Calculated properties

* LaAl3 (space group Pmmn, No. 59): rev-vdW-DF2 DOS within ~0.2 eV of EF 0.361 states/eV per atom
* Sc2RuPt (space group P4/mmm, No. 123): SOGGA (remark: doubtful) average band velocity magnitude at EF 5.059 10⁵ m/s
* ordered GaSe0.75S0.25 (space group P6_3mc, No. 186): HSE06+D3(BJ) average volume per atom 23 Å^3/atom
* ScPtPdIn (space group F-43m): SCAN DOS within ~0.2 eV of EF 0.432 states/eV per atom, average band velocity magnitude at EF 7.221 10⁵ m/s